First-principles data

[PBE0-D3(BJ)/SMD//B3LYP-D4] aqueous cleavage of the Sn-O bond of Sn(OH)3-OSn(OH)2CH3 (a cluster model of a tin-oxo resist) by HF2⁻, 3 further explicit waters, etchant at 1 mol/L, a path on which the metal first binds the new group (remark: this method missed its lab check; another path, with a much lower barrier, may be taken instead; the metal has fewer neighbors than in many solids, so may react far more easily than its film; the metal may hold too few waters; ωB97M-V's barriers on metals are below measured ones; forms with a further bridge, which can be much lower, were left out): activation free energy at 25 °C (largest rise from the reactants or any earlier minimum) = 36.2 kJ/mol, log10 of the Eyring rate constant per bond (s⁻¹) at 25 °C and 1 M etchant = 6.5
[r²SCAN-D4/SMD//B3LYP-D4] silicon–oxygen bond rupture by HF together with a second HF in water for the Si(CH₃)₃–OSiH₃ cluster representing a low-k organosilicate, 3 further explicit waters, etchant at 1 mol/L, its parts already together, direct path with no adduct (remark: this method missed its lab check): activation free energy at 25 °C (largest rise from the reactants or any earlier minimum) = 84.5 kJ/mol, log₁₀(k_TST/s⁻¹) per bond (25 °C, [preassociated etchant] = 1 M) = -2.0
[ωB97M-V/C-PCM//B3LYP-D4] water-induced Ge–Si bond scission in aqueous Ge(GeH₃)(SiH₃)(OH)-SiH₃ (a molecular model of SiGe), 3 further explicit waters, in pure water, an alternative to the lowest path found, direct path with no adduct (remark: this method missed its lab check; rough, as a constrained structure stands in for a saddle; ωB97M-V's barriers for Ge and SiGe are far above those from measured etch rates): activation free energy at 25 °C (largest rise from the reactants or any earlier minimum) = 186.8 kJ/mol
[ωB97M-V/SMD//B3LYP-D4] aqueous cleavage of the Si-Si bond of SiF-Si at a corner of a ten-atom cage cut from silicon and capped with H, as on a (111) face (a cluster model of silicon) by water, 3 further explicit waters, in pure water, an alternative to the lowest path found, associative path (remark: this method missed its lab check; rough, as a constrained structure stands in for a saddle): activation free energy at 25 °C (largest rise from the reactants or any earlier minimum) = 110.4 kJ/mol
[ωB97M-V/C-PCM//B3LYP-D4] cleavage of the Si–Br bond by water, assisted by H₃PO₄, in the Si(SiH₃)₃–Br cluster model of halogen-etched silicon in aqueous solution, 3 further explicit waters, etchant at 1 mol/L, associative path (remark: this method missed its lab check; rough, as its top isn't a saddle): activation free energy at 25 °C (largest rise from the reactants or any earlier minimum) = 50.2 kJ/mol, log10 of the Eyring rate constant per bond (s⁻¹) at 25 °C and 1 M etchant = 4.0
[ωB97M-V/SMD//B3LYP-D4] Si-N hydrolysis of Si(OSiH₃)₃-NHSiH₃ (SiON cluster model) by H2O(l), 3 further explicit waters, in pure water, associative path (remark: this method missed its lab check; ωB97M-V's Si-N barriers are far below those from measured etch rates): activation free energy at 25 °C (largest rise from the reactants or any earlier minimum) = 81.1 kJ/mol, log10 of the pseudo-first-order Eyring rate constant per bond in s⁻¹ at 25 °C in pure water = -1.4
[PBE0-D3(BJ)/SMD//B3LYP-D4] Al–O scission reaction between HF and a water-solvated aluminum silicate cluster (Al(OH)₂(H₂O)-OSi(OH)₃), 3 further explicit waters, etchant at 1 mol/L, a path on which the metal first binds the new group (remark: this method missed its lab check; the metal has fewer neighbors than in many solids, so may react far more easily than its film; the metal may hold too few waters; ωB97M-V's barriers on metals are below measured ones; forms with a further bridge, which can be much lower, were left out): activation free energy at 25 °C (largest rise from the reactants or any earlier minimum) = 47.6 kJ/mol, log10 of the Eyring rate constant per bond (s⁻¹) at 25 °C and 1 M etchant = 4.5
[ωB97M-V/SMD//B3LYP-D4] oxidation of the Si–Ge bond in the SiGe cluster model SiF₃-GeH₃ by HO₂⁻ in water, 3 further explicit waters, etchant at 1 mol/L, an alternative to the lowest path found, multistep oxidation (remark: this method missed its lab check; rough, as a constrained structure stands in for a saddle; ωB97M-V's barriers for Ge and SiGe are far above those from measured etch rates): activation free energy at 25 °C (largest rise from the reactants or any earlier minimum) = 53.0 kJ/mol
[PBE0-D3(BJ)/SMD//B3LYP-D4] the aqueous cleavage of the Si-O bond of Si(OH)3-OSi(OH)3 (a cluster model of SiO2) by water (helped by acetic acid), 3 further explicit waters, etchant at 1 mol/L, an alternative to the lowest path found, associative path (remark: this method missed its lab check): activation free energy at 25 °C (largest rise from the reactants or any earlier minimum) = 83.7 kJ/mol
[DLPNO-CCSD(T)/CBS//B3LYP-D4 plus ωB97M-V/SMD solvation] reaction of the OH⁻ anion with Si(OH)₂F–OSi(OH)₃ (model compound for SiO₂) that cleaves the Si–O linkage in water, 1 further explicit water, etchant at 1 mol/L, an alternative to the lowest path found, associative path (remark: this method missed its lab check; with so few waters the separated reactants lie too high, so the etchant seems too reactive): activation free energy at 25 °C (largest rise from the reactants or any earlier minimum) = 55.8 kJ/mol
[PBE0-D3(BJ)/SMD//B3LYP-D4] aqueous-phase reaction in which HO₂⁻ oxidizes the Ge-Ge bond of the germanium model cluster GeH₂F-GeH₃, 3 further explicit waters, etchant at 1 mol/L, multistep oxidation (remark: this method missed its lab check; ωB97M-V's barriers for Ge and SiGe are far above those from measured etch rates): activation free energy at 25 °C (largest rise from the reactants or any earlier minimum) = 72.2 kJ/mol, log10 of the Eyring rate constant per bond (s⁻¹) at 25 °C and 1 M etchant = 0.1
[ωB97M-V/SMD//B3LYP-D4] aqueous-phase Si–O bond scission via O-attack of NH₂OH on the SiO₂ model cluster Si(OSiH₃)₂(OH)-OSiH₃, 3 further explicit waters, etchant at 1 mol/L, an alternative to the lowest path found, associative path (remark: this method missed its lab check): activation free energy at 25 °C (largest rise from the reactants or any earlier minimum) = 90.6 kJ/mol